DFT results

Task: estimate the DFT-PBE result for Ga5N4As (space group Cm).
Answer: average distance from N to its 4 nearest neighbors 2.011 Å